Computed values

Task: estimate the r²SCAN+rVV10 result for Sr3CaI2Br6 in C2/m.
Answer: quadrupole coupling size (I) 197 MHz and highest NQR line (I) 52.8 MHz